Computed values

Formula  Case  Method  Remark  ε(+1/0) − E_VBM, a-In3GaZn2O8 [eV]
substitutional aluminum (Al_In) near the interface in an amorphous Al2O3-on-In3GaZn2O8 stack, both layers amorphous  2.3 Å into the amorphous In3GaZn2O8 from interface 1, at a site bonded to 5 O  TASK  one site in one model; one charge is only metastable; the glass itself may hold the carrier; the same calculation in HSE06 missed its lab check  -0.13